Calculated properties

| formula | case | functional | remark | ionization potential [eV] |
|---|---|---|---|---|
| GeSSe | 2D slab | PBEsol | doubtful | 5.94 |
| ordered GaTe₀.₅Se₀.₅ | 2D slab | LDA | doubtful | 5.17 |
| SnBiSbTe4 | sheet | PBEsol | - | 5.00 |
| PbSnCl₄ | 2D slab | PBEsol | - | 6.85 |
| ordered Sn₀.₅Ge₀.₅SSe | 2D slab | PBEsol | doubtful | 5.78 |
| SnCdTe₂ | 2D slab | r2SCAN | doubtful | 5.26 |
| SnPt₄Se₁₀ | 2D slab, under an in-plane biaxial strain of +3% | PBEsol | - | 5.61 |
| CaPb₃I₈ | 2D slab, under an in-plane biaxial strain of +0.75% | PBE+D3(BJ) | - | 6.51 |
| As2Te3 | sheet | r2SCAN | - | 4.84 |
| ordered Mo₀.₂₅W₀.₇₅Se₁.₅Te₀.₅ | 2D slab | PBE0@PBE | doubtful | 5.31 |
| HgGeSe₂ | 2D slab | PBEsol | doubtful | 5.44 |
| As₂Se₃ (arsenic triselenide) | 2D slab | PBE+D3(BJ) | - | 5.09 |
| VOCl (vanadium(III) oxychloride) | 2D slab, under an in-plane biaxial strain of -2% | r2SCAN | - | 5.68 |
| ordered W₀.₅Mo₀.₅Te₂ | 2D slab | PBE+U | - | 4.82 |
| ordered W₀.₇₅Mo₀.₂₅S₁.₇₅Te₀.₂₅ | 2D slab, under an in-plane biaxial strain of +1.2% | r2SCAN | doubtful | 5.35 |
| CaH₄ZnO₄ | 2D slab, under an in-plane biaxial strain of -0.5% | WC | - | 4.37 |